Computed values

According to PBE0-D3(BJ)//ωB97X-D3(BJ), the gas-phase reaction Si(CH3)3(N(CH3)2) + cyclo[OSiH2OSiH2OSiH2] → Si(CH3)3(OSiH2OSiH2OSiH2N(CH3)2) (second reactant: a molecular model of a siloxane ring of three Si; surface modeled: silica) (remark: not checked against measurements) has a heat of reaction ΔH at 298 K of -54.3 kJ/mol.
At the optB88-vdW//PBE0-D3(BJ) level, the gas-phase reaction cyclo[CH(CH2CH3)CH2CH2CH2CH2] → cyclo[CH(CH2)CH2CH2CH2CH2] + CH3 (remark: not checked against measurements) shows a ΔH_rxn at 298 K of 357.2 kJ/mol.